First-principles data

Crystal & Symmetry & Case & Theory & Result \\
\hline
Cs$_2$Ta(O$_2$)F$_5$ & P1, No. 1 & - & derived from HSE06, and from the study of self-trapping (r2SCAN+rVV10, with the carrier's self-interaction removed) & calculated energy gap minus the level depth of the self-trapped hole polaron 2.36 eV \\
Hf$_5$Ge$_3$B & P6$_3$/mcm, No. 193 & O in an interstitial position (O$_\text{i}$) & PBEsol & E$_b$ of one added O atom 2.03 eV; ΔV$_{rel}$(O_i) 10.6 Å³; M$_{tot}$(host cell + one O atom) − M$_{tot}$(host cell) 0.00 Bohr magnetons \\